Simulation summary

Calculations on the gas-phase reaction Cu(dmap)2 + H2O → Cu(OH)(dmap) + Hdmap (dmap: 1-dimethylamino-2-propoxo) with transition-state theory on PBE0-D3(BJ) (remark: not checked against measurements; the saddle lies below the separated products; the barrier from the reactants' complex may be much higher) yield a decadic logarithm of the rate per molecule (s⁻¹) at T = 200 °C with 100 Pa of the co-reactant of 0.8, a decadic logarithm of the rate per molecule (s⁻¹) at T = 300 °C with 100 Pa of the co-reactant of 1.6 and a decadic logarithm of the rate per molecule (s⁻¹) at T = 400 °C with 100 Pa of the co-reactant of 1.7.

With r2SCAN+rVV10, we obtain for a parallel bilayer of InSe in AbbA AbbA stacking (at -4% biaxial strain, sites lettered from the bottom, anions in capitals) (remark: not checked against measurements) a relative energy with respect to AbbA BccB stacking of 70.64 meV per unit cell and a van der Waals gap (distance between facing atomic planes) of 3.842 Å.

With DFT (r2SCAN), we obtain for a nearest-neighbor H_i–N_i pair in monoclinic hafnium(IV) oxide (net spin 1 μB at charge +3 and 0 μB at charge +2, in a metastable form at charge +2) (remark: the pair isn't bound at some charges; such energies were too low in their lab check) a vertical emission energy for radiative capture of an electron by the defect in charge state +3 of 1.61 eV.

Calculations on the reaction Hf(NEtMe)4 → Hf(NEtMe)3* + NEtMe* (Hf(NEtMe)4 = tetrakis(ethylmethylamido)hafnium) at a full inhibitor layer of pyridine (bound by pyridine → pyridine*; 2.5 per nm²) on bare Ru(0001) (1.57 nm² cell, gas at 10 Pa) with transition-state theory on r2SCAN+rVV10 (remark: not checked against measurements; an unconfirmed saddle; the inhibitors move aside, over an unknown barrier; with estimated vibrations) yield a log10(A / s⁻¹) for the reaction from the adsorbed state at 250 °C of 9.7 and a log10 of the forward rate constant from the adsorbed state (s⁻¹) at 250 °C of 5.7.

Calculations on the elementary step cyclo[CH(SiI)CHCHCHCH]* → cyclo[CH(Si)CHCHCHCH]* + I* on ScSi(010) (Sc/Si termination, lattice parameters c < a < b) with r2SCAN+rVV10//rev-vdW-DF2 (remark: the same calculation in rev-vdW-DF2 missed its lab check; the path may rise further; a lower path, on which other bonds change too, may exist; the barrier may be far too high, as the path may not begin at the reactant's lowest pose; only an estimate, as no saddle converged) yield an activation barrier relative to the adsorbed reactant of 0.95 eV.

Calculations on a random distribution of aluminum vacancies in Pt2Al3 in P-3m1, no. 164 (6.0 per 100 lattice sites, or 10% of the Al sites, atoms at rest, averaged over directions) with r2SCAN + Kubo-Greenwood on PBEsol geometries (remark: not checked against measurements; spin-orbit coupling, which is left out, would probably raise it) yield an electrical resistivity in the T → 0 limit of 49.2 μΩ cm and a ρ_res/c (c = defect concentration) of 8.2 μΩ cm per % of sites.

Calculations on B on Ge's site next to a vacancy of Si in zinc-blende SiGe in F-43m (an ordered alloy, net spin 0 μB at charge +1 and 1 μB at charge 0) with DD-r2SCAN + one-dimensional multiphonon theory with HSE06 coupling (remark: the carrier changes its orbital on the way; such values missed their lab check badly, and real capture can be far faster) yield a σ_p(T = 300 K) for direct multiphonon capture of a hole at a defect of charge 0 of 1.6e-14 cm².

Calculations on β-Ga2O3 (C2/m) containing Zr_Ga defects at 6.3×10²⁰ cm⁻³ (1.67% of all Ga sites) (periodic array of neutral dopants, site beside 6 O, at the undoped r2SCAN lattice, no spin-orbit coupling) with DFT (r2SCAN) (remark: not checked against measurements) yield a doped-to-undoped band velocity ratio at the Fermi surface, corrected for supercell band folding of 0.99, a spectral weight retained by the unfolded band at E_F of 98 %, a Zr contribution to the band at the Fermi level of 0.5 % and a projected weight of the undoped band on the atom to be replaced, at the Fermi surface of 0.9 %.

With DFT (r2SCAN), we obtain for interstitial O paired with Ta substituting for Al in aluminium in Fm-3m, no. 225 (108-site supercell, 2.16 Å apart, sharing 3 host neighbours, O beside 3 Al) a V_rel(pair) − ΣV_rel(isolated defects) of 2.4 Å³, a maximum displacement d_max of the host atoms of 0.17 Å, a Bader charge on Ta of -0.61 e, a minimum Ta-Al distance of 2.73 Å, a Ta off-site displacement of 0.16 Å and a Bader charge on O of -1.76 e.

With r2SCAN+rVV10//rev-vdW-DF2, we obtain for B20 CoSi in P213 a ΔH_f(298 K), harmonic approximation of -0.511 eV atom⁻¹.

Calculations on the Mo_Zn defect in zincite (zinc monoxide) (charge +4, no free-carrier scattering, 1e20 defects/cm³, averaged over directions) with HSE06 (partly with r2SCAN force constants) + T-matrix and Boltzmann transport (remark: the same calculation in r2SCAN missed its lab check on dopants that give free carriers; the defect's scattering is probably a little low; the change in the bonds probably reaches beyond the atoms calculated; rough, as an atom is too loosely held to be harmonic) yield a lattice thermal conductivity at 300 K with defect scattering from force-constant changes only of 18.9 W m-1 K-1.

With dielectric-dependent range-separated hybrid r2SCAN, we obtain for V_N–Ge_B pair in isolated 1L h-BN (remark: such values missed their lab check) an E(+/0) - E_VBM of 2.14 eV, a (+1/0) transition level referenced to vacuum of -5.71 eV, an E(0/−) - E_VBM of 6.09 eV and a (0/-1) transition level referenced to vacuum of -1.76 eV.

Calculations on the reaction [C6H6N]* + MoO2Cl2 → Cl* + [C6H6N]MoO2Cl at a full inhibitor layer of aniline (bound by aniline + OH* → C6H6N* + H2O; 3.9 per nm²), less one molecule per cell, on amorphous Ta2O5 with 4.7×10¹⁴ OH/cm² (1.27 nm² cell, gas at 10 Pa) with transition-state theory on HSE06-D3(BJ)//r2SCAN+rVV10 (remark: not checked against measurements; in the adsorbed product the ligand only bridges to the surface; one patch of a glass that a learned potential made; the slab has a lower form; with estimated vibrations) yield a log10 of the site-normalized net reaction rate in s⁻¹ at 250 °C, with competing channels neglected of -0.8, a log10 of the site-normalized net reaction rate in s⁻¹ at 400 °C, with competing channels neglected of -0.9 and a log10 of the site-normalized net reaction rate in s⁻¹ at 550 °C, with competing channels neglected of -0.9.

With HISS, we obtain for a Si dangling bond (backed by two Si and one O) with P in place of the Si near the interface of Al2O3 on Si(001) (0.6 Å into the Si from interface 2, the lower (001) face of Si against Al2O3) (remark: one site in one model; shallow levels aren't counted) a q(E_F = E_VBM), Si of 0.00 e and a stable charge state at the Si CBM of -2 e.

Calculations on the gas-phase ion-pair formation e⁻ + Al(vinyl)2 → Al(vinyl)⁺ + C2H3⁻ + e⁻ with r2SCAN-D4//ωB97X-D3(BJ) (remark: not checked against measurements) yield a 0 K thermochemical limit for the reaction of 9.47 eV.

With DLPNO-CCSD(T)/CBS//B3LYP-D4 plus ωB97M-V/SMD solvation with no outer waters and a literature proton hydration energy, we obtain for the loss of H⁺ from the neutral complex [TaF3(OH)2(H2O)] to give [TaOF3(OH)(H2O)]⁻ in water (remark: the same calculation in ωB97M-V/SMD missed its lab check; the method's mean absolute error on like measurements is 4.4 log units) a pK_a at 25 °C of -3.5.

Calculations on the As_Ga defect in ZB gallium monoarsenide (charge 0) with DFT (r2SCAN) (remark: such values missed their lab check, which had only other elements; one k-point can split like atoms by about 0.3 eV) yield an initial-state E_B(defective) − E_B(pristine) for Ga 2p, averaged over 6 atoms 4.0 Å from the defect center of 0.02 eV and an initial-state E_B(defective) − E_B(pristine) for Ga 2p, averaged over 5 atoms 4.1 Å from the defect center of -0.03 eV.

Calculations on gaseous BiO⁻ (anion of: bismuth monoxide) with ωB97M-V//ωB97X-D3(BJ) yield a 2S+1 (ground state) of 3.

Calculations on the gas-phase dissociation WF5(NEtMe)⁺ → WF4(NEtMe) + F⁺ with ωB97M-V//ωB97X-D3(BJ) (remark: not checked against measurements; the ion is at best metastable) yield a dissociation energy at 0 K of 12.75 eV.

Calculations on CH3CH(CH3)N adsorbed on Al-terminated θ-CuAl2(001) with RPBE//rev-vdW-DF2 (remark: the same calculation in rev-vdW-DF2 missed its lab check) yield a formation energy referenced to gas-phase CH4, NH3 and H2 of 1.78 eV.

With DFT (r2SCAN), we obtain for W64B20N16, amorphous phase (without spin, neighbours within 0.45 Å of the summed covalent radii) (remark: a learned potential made the glass) an average first-shell B-B distance of 1.80 Å, a mean B–N bond distance of 1.49 Å, a mean B–W bond distance of 2.38 Å, a mean N–W bond distance of 2.10 Å and an average first-shell W-W distance of 2.98 Å.

Calculations on P42/nmc tetragonal HfO2 containing 12.5% lutetium and 12.5% niobium on the metal sites (stress-free, one quasi-random Hf24Lu4Nb4O64 cell) with DFT (PBEsol) (remark: not checked against measurements) yield a mean optical dielectric constant of 5.28.

Calculations on the gas-phase reaction GaMe2Cl + HF → GaMe2F + HCl with transition-state theory on ωB97M(2)//PBE0-D3(BJ) (remark: not checked against measurements; the saddle lies below the separated products; the reactants first form a complex; the barrier from the reactants' complex may be much higher) yield a decadic logarithm of the rate per molecule (s⁻¹) at T = 200 °C with 100 Pa of the co-reactant of 2.9, a decadic logarithm of the rate per molecule (s⁻¹) at T = 300 °C with 100 Pa of the co-reactant of 2.9 and a decadic logarithm of the rate per molecule (s⁻¹) at T = 400 °C with 100 Pa of the co-reactant of 2.9.

With transition-state theory on r2SCAN+rVV10, we obtain for the reaction Si-O + H2 → Si-H + H-O of one molecule with one Si-O bond in borophosphosilicate glass (Si28B6P4O75, B:P:Si = 3:2:14) (at one 1.61 Å bond picked as typical, with the attacked Si bonded to 4 O, and the leaving O to 2 Si at an angle of 137° to the bond) (remark: not checked against measurements; the glass is a bond-switching model; no tunnelling or back reaction) a log10 of the frequency factor in s⁻¹ at 900 °C, zero-point term included of 11.4.

Calculations on interstitial F in amorphous In-Ga-Zn oxide (In:Ga:Zn = 5:1:6) (at a site where it rests at charge -1 as a fluoride ion, with F bonded to In at 2.09 Å, Zn at 2.09 Å, Fermi level at the conduction band minimum, against ½F2) with HISS (remark: a learned potential made the glass; not checked against measurements; one site in one model) yield an E_f (q = -1) of -3.73 eV.

Calculations on gaseous NiPr2⁻ (singlet, anion of: diisopropylaminyl radical) with ωB97X-D3(BJ) yield a zero-point energy correction of 5.147 eV.

Calculations on zinc-doped tetragonal ZrO2 (space group P42/nmc) with Zn on 3.12% of its cation sites and compensating vacancies on 1.56% of its O sites (clamped to the polar phase's (111) plane at 0% biaxial strain, in its own lowest orientation, one quasi-random Zr31ZnO63 cell) with DFT (LDA) (remark: not checked against measurements) yield a mean optical dielectric constant of 5.53.

With rev-vdW-DF2//r2SCAN+rVV10, we obtain for the reaction O-H* + O-HfCl3* → (O)2HfCl2* + HCl (later ligand exchange; following O-H* + HfCl4 → O-HfCl3* + HCl; the grafted Hf is bonded to one O and two OH of the surface) on hydroxylated hexagonal La2O3(0001), with 10.0 OH per nm² (1.20 nm² cell) (remark: not checked against measurements) a ΔE to the non-interacting products (reaction energy) of 1.87 eV, a reaction energy to infinitely separated products (best site among those sampled) of 1.60 eV, an energy of reaction to the adsorbed products (desorption not included) of 1.46 eV and a desorption energy E_des (gaseous product) of 0.40 eV.

Calculations on Si(SiH3)2(OH)-SiH3 + HF2⁻ + NH4⁺ (aqueous Si–Si cleavage, Si cluster model) (3 further explicit waters, etchant at 1 mol/L, its parts already together, associative path) with B3LYP-D4/C-PCM (remark: this method missed its lab check) yield a free energy difference at 25 °C between the two points that fix the ωB97M-V barrier (upper minus lower) of 106.1 kJ/mol.

With ωB97M-V//ωB97X-D3(BJ), we obtain for the gas-phase dissociative ionization e⁻ + Mo(O)H → MoH⁺ + O + 2 e⁻ (remark: not checked against measurements) a 0 K thermochemical limit for the reaction of 13.28 eV.

With DFT (r2SCAN), we obtain for an Al atom (bonded to 1 O at 1.85 Å and 7 Ti at 2.85 to 3.22 Å; in the electrode's outer plane) in a stack of Ti3AlC(001)–amorphous HfO2–Ti3AlC(001) junction (remark: one small model of the interface; the stack's own moments are left out) a net atomic charge of Al from Bader analysis of the ground state of -0.10 e.

With r2SCAN-D4//ωB97X-D3(BJ), we obtain for the gas-phase dissociative ionization e⁻ + CF3CH2OH → CF3CH2⁺ (rearranged) + OH + 2 e⁻ (parent molecule: 2,2,2-trifluoroethanol) a 0 K thermochemical limit for the reaction of 12.79 eV.